| Compound | Space group | Method | Average bond length from Mo to its 12 closest atoms [Å] | Average bond length from Ta to its 12 closest atoms [Å] |
|---|---|---|---|---|
| Mo₃TaW₄ | Pm | DFT-r2SCAN | 2.865 | 2.922 |